DFT results

The recoil ejection of OH from the surface of fluorinated monoclinic HfO2(001), with 7.6 bridging F per nm², then modified (added HF: 0.9 per nm²) (kick along the outward normal to the group OH as a whole, which has 2 O-Hf bonds to the surface and whose O lies 0.96 Å below the highest atom, 1.06 nm² cell at 0 K) was studied in RPBE on r2SCAN geometries (remark: not checked against measurements), where its rigid separation energy of neutral OH from the surface (no atoms relaxed) equals 5.71 eV.